DFT results

CaFeAs2O7 (space group P21/c); r²SCAN+U; modulus of rigidity (G) 33 GPa; Young's modulus 85 GPa
ZrFe4As2 (space group Pnnm); r2SCAN; D_calc 7.80 g/cc; ΔE vs. competing phases 64 meV per atom; cohesive energy per atom 4.65 eV/atom; DOS at E_F 0.43 per eV per atom